First-principles data

hafnium diselenide, two-dimensional (2D) nanosheet / DFT (LDA) / CBM depth below vacuum 5.25 eV
BiSbSeTe2, two-dimensional (2D) nanosheet, both in-plane lattice constants changed by +1.5% / DFT-PBEsol (remark: doubtful) / CBM depth below vacuum 4.48 eV
MoSeTe, two-dimensional (2D) nanosheet, both in-plane lattice constants changed by +4.8% / DFT-PBEsol (remark: doubtful) / CBM depth below vacuum 4.73 eV
ordered SnSe0.5Te0.5, two-dimensional (2D) nanosheet, both in-plane lattice constants changed by +1% / DFT (r2SCAN) (remark: doubtful: the k-points may have missed a band edge, or a crossing of bands) / CBM depth below vacuum 3.37 eV
BiSb3Te6, two-dimensional (2D) nanosheet / DFT (r2SCAN) / CBM depth below vacuum 4.14 eV
Bi2SSeTe, two-dimensional (2D) nanosheet / LAK (remark: doubtful) / CBM depth below vacuum 5.00 eV
Bi2OSe2, two-dimensional (2D) nanosheet / DFT-PBEsol / CBM depth below vacuum 4.26 eV
stannic oxide, two-dimensional (2D) nanosheet, uniaxial ΔL/L_0 = +1% along the in-plane direction orthogonal to a shortest lattice vector / DFT-PBEsol / CBM depth below vacuum 5.59 eV
W2MoS5Se, sheet / DFT-PBEsol (remark: doubtful) / CBM depth below vacuum 3.84 eV
SeTeW, two-dimensional (2D) nanosheet / hybrid DFT (HSE06) (remark: doubtful) / CBM depth below vacuum 3.68 eV
ordered GaSe0.5S0.5, two-dimensional (2D) nanosheet, both in-plane lattice constants changed by -1% / DFT (r2SCAN) (remark: doubtful) / CBM depth below vacuum 3.68 eV
WMo3O12, sheet, -1% biaxial strain in its plane / DFT (r2SCAN) (remark: doubtful) / CBM depth below vacuum 7.27 eV
ordered Sn0.5Ge0.5O, two-dimensional (2D) nanosheet, uniaxial Δa/a_0 = +2.4%, with a the shortest lattice vector / DFT-PBE / CBM depth below vacuum 2.51 eV
HfS3Se3W2, two-dimensional (2D) nanosheet, both in-plane lattice constants changed by +1.5% / HSE06@PBE / CBM depth below vacuum 5.14 eV
Hf3S5Se, two-dimensional (2D) nanosheet, both in-plane lattice constants changed by +1.5% / rev-vdW-DF2 / CBM depth below vacuum 5.24 eV
Bi4OSe5, two-dimensional (2D) nanosheet / DFT (r2SCAN) (remark: doubtful) / CBM depth below vacuum 4.70 eV
ordered W0.5Mo0.5Te2, two-dimensional (2D) nanosheet / revPBE / CBM depth below vacuum 3.68 eV
MoSe6W2, two-dimensional (2D) nanosheet, in the W2MoS6 lattice / HSE06@PBE / CBM depth below vacuum 3.24 eV
NaSbSeTe, sheet, +2.4% uniaxial strain along a shortest lattice vector / RPBE / CBM depth below vacuum 4.40 eV
Bi5SbTe9, two-dimensional (2D) nanosheet, both in-plane lattice constants changed by +1% / HSEsol / CBM depth below vacuum 4.55 eV
O4PbSn3, two-dimensional (2D) nanosheet, uniaxial Δa/a_0 = +2.4%, with a the shortest lattice vector / DFT-PBE (remark: doubtful) / CBM depth below vacuum 2.12 eV
stannous oxide, two-dimensional (2D) nanosheet, uniaxial ΔL/L_0 = +4% along the in-plane direction orthogonal to a shortest lattice vector / HSE06@PBE / CBM depth below vacuum 2.73 eV
S2SeTeZr2, two-dimensional (2D) nanosheet / hybrid DFT (HSE06) (remark: doubtful) / CBM depth below vacuum 5.24 eV
MgO2Sn, two-dimensional (2D) nanosheet / DFT-PBEsol / CBM depth below vacuum 2.97 eV